r2SCAN gives Mg2BiSbN4 (Pmn21) a conduction-band effective mass of 0.59 m_e.